DFT results

* tetragonal Cd₂SiO₄ [I4̄]: hybrid DFT (HSE06) computed band gap 3.2 eV
* rhombohedral CsSnF₃ [R3c]: hybrid DFT (HSE06) computed Eg (direct) 4.97 eV, computed E_gap with SO coupling 4.81 eV
* orthorhombic BeGeN₂ [Pna2₁]: DFT (r2SCAN) average electron effective mass 0.37 m0
* trigonal Li₄CdB₄ [P3̄m1]: DFT (r2SCAN) net magnetization 0.0 μB per atom
* NaAsTe2 [Pc]: r2SCAN+rVV10 volume per atom 30 Å^3/atom
* rhombohedral Rb₂Ti₃O₇ [R3̄m]: DFT (PBEsol) formation energy -2.8 eV atom⁻¹
* tetragonal TmPd₄Al [I4/mmm]: DFT (r2SCAN) volume per atom 16 Å^3/atom
* tetragonal Zr₃Ge [I4̄2m]: r2SCAN+rVV10, from the Fermi surface mean plasma frequency 1.70 eV